First-principles data

According to HSE06, IrNiSb in P4/nmm has a density of electronic states g(E) within roughly 0.2 eV on either side of the Fermi level of 0.092 states/eV per atom. At the BEEF-vdW level, La2HfZrGe2 in Immm shows a density of electronic states g(E) within roughly 0.2 eV on either side of the Fermi level of 1.447 states/eV per atom. At the LDA level, Cd₄Co in I4/m shows a density of electronic states g(E) within roughly 0.2 eV on either side of the Fermi level of 0.493 states/eV per atom. According to mTASK, MoCu₄Al₃ in P4/mmm (in the unit cell of MoRu₄Al₃) has a density of electronic states g(E) within roughly 0.2 eV on either side of the Fermi level of 0.349 states/eV per atom, a spin polarization near the Fermi level of 24.73 % and a largest on-site spin moment of 1.652 Bohr magnetons. At the OFR2 level, Pb₅GeSn₄ in I4̄m2 (under an applied pressure of 4 GPa) shows a density of electronic states g(E) within roughly 0.2 eV on either side of the Fermi level of 0.160 states/eV per atom. According to rVV10, 1T-niobium diselenide in P3̄m1 (under an applied pressure of 4 GPa) has a density of electronic states g(E) within roughly 0.2 eV on either side of the Fermi level of 0.582 states/eV per atom and an avg. Fermi velocity vF of 4.828 10⁵ m/s. According to r2SCAN+rVV10, BaAuIn in P-6m2 has a density of electronic states g(E) within roughly 0.2 eV on either side of the Fermi level of 0.597 states/eV per atom and an avg. Fermi velocity vF of 5.829 10⁵ m/s. At the r2SCAN+D3(BJ) level, Zr₆AlC in R3̄ shows a density of electronic states g(E) within roughly 0.2 eV on either side of the Fermi level of 0.929 states/eV per atom. According to HSE06, Ba3InO in Pm-3m (+1% biaxial strain in the (001) plane) has a density of electronic states g(E) within roughly 0.2 eV on either side of the Fermi level of 0.877 states/eV per atom. At the HSE06 level, Ta3B2 in P4/mbm shows a density of electronic states g(E) within roughly 0.2 eV on either side of the Fermi level of 0.212 states/eV per atom. According to PBEsol, HfPd₂Cu in I4/mmm has a density of electronic states g(E) within roughly 0.2 eV on either side of the Fermi level of 0.367 states/eV per atom, an avg. Fermi velocity vF of 5.455 10⁵ m/s, a Voigt–Reuss–Hill shear modulus of 72.74 GPa, a modulus of elasticity (Hill average) of 193.2 GPa, a C11 of 238.7 GPa and a C12 of 167.0 GPa. At the MS1 level, Pd₂Te₂SeS in Pm shows a density of electronic states g(E) within roughly 0.2 eV on either side of the Fermi level of 0.403 states/eV per atom.